DFT results

| Compound | Symmetry | System | Functional | Remark | Work function φ [eV] | experiment |
|---|---|---|---|---|---|---|
| Rh2B | Pnnm | (001) slab, 4.7 Å film | r²SCAN | - | 5.07 | - |
| TiZr2C2 | C2/m | (010) slab, 4.7 Å film | r2SCAN+SOC | - | 3.51 | - |
| Al12Cr | - | thin (001)-oriented layer, about 8 Å thick, with Si for the outermost Al | GGA-PBEsol | - | 4.38 | - |
| cobalt diselenide | - | thin (100)-oriented layer, about 9 Å thick | r²SCAN | - | 5.25 | - |
| Y2Pd2In | P4/mbm | (100) surface, 7.7 Å film | HSE | - | 3.04 | - |
| Al3Cu2Sr4 | C2/m | (010) slab, 8.0 Å film | optPBE-vdW | - | 2.80 | - |
| CuRh3Ti2 | P-3m1 | (10-10) slab, 11.1 Å film | HSE | - | 3.98 | - |
| SnInSb | P3m1 | (11-20) slab, 10.7 Å film | rMS-RPBEl | - | 3.98 | - |
| Bi4PdRh | P4/mmm | (101) slab, 15.4 Å film | HSE12s | - | 4.24 | - |
| W3HfC4 | C2/m | (010) slab, 7.8 Å film | HSE | - | 4.09 | - |
| VHfO4 | Pmmm | (100) slab, 7.7 Å film | LDA | - | 4.23 | - |
| Au3Pt | I4/mmm | (100) slab, 10.3 Å film | r2SCAN+SOC | - | 5.33 | - |
| RhTi2Si2 | C2/m | (100) slab, 8.6 Å film | HSE | - | 4.07 | - |
| Ti3MoPt | Cmcm | (001) surface, 6.6 Å film | GGA-PBEsol | - | 4.47 | - |
| In2PdZr | - | thin (001)-oriented layer, about 10 Å thick (on the ordered crystal's own axes) | rev-vdW-DF2 | - | 4.25 | - |
| PdRhLa2Ge4 | Amm2 | (110) slab, 6.2 Å film | HSE | - | 3.89 | - |
| Pd2Mg4Ca | P4_2/mnm | (001) slab, 11.0 Å film | GGA-PBEsol | - | 3.76 | - |
| RuTa2Sc | Immm | (010) slab, 9.0 Å film | GGA-PBEsol | - | 4.41 | - |
| Al3Fe4 | - | thin (001)-oriented layer, about 10 Å thick ({100} on the underlying cubic axes), with In for the outermost Al | r²SCAN | - | 4.00 | - |
| AlZn2Mg2 | - | thin (100)-oriented layer, about 13 Å thick (on the ordered crystal's own axes), with In for the outermost Mg | r²SCAN | - | 4.33 | - |
| MgZn2-type EuMg2 | - | (10-10) slab, 10.8 Å film | r²SCAN | - | 2.93 | - |
| Bi2Ti | Fddd | (010) slab, 5.1 Å film | r²SCAN | - | 4.10 | - |
| In2Se | Cmcm | (001) surface, 15.0 Å film | HSE | - | 4.14 | - |
| SnAgAu4 | C2/m | (100) slab, 9.6 Å film | HISS | - | 4.86 | - |
| Hf2TiN | Immm | (100) surface, 11.3 Å film | TASK | - | 2.16 | - |
| ScRu2P2 | I4/mmm | (100) surface, 6.0 Å film | optB86b-vdW | - | 4.66 | - |
| WCrCN | P3m1 | (11-20) slab, 4.2 Å film | r²SCAN | doubtful | 4.31 | - |
| lead telluride | P6_3/mmc | (11-20) slab, 11.2 Å film | LDA | - | 4.46 | PbTe (cubic, Fm-3m): work function 5 eV (298 K) |
| TiGa2 | - | (001) film, about 12 Å thick, with In for the outermost Ga | GGA-PBEsol | - | 4.02 | - |
| Cu3Ag2 | - | thin (101)-oriented layer, about 8 Å thick, with Ti for the outermost Ag | HSE | doubtful | 4.17 | - |
| CdSn3Se4 | P4/mmm | (110) surface, 8.8 Å film | BLYP | doubtful | 3.66 | - |
| CrMoCN | P3m1 | (11-20) surface, 8.3 Å film | LDA | - | 4.60 | - |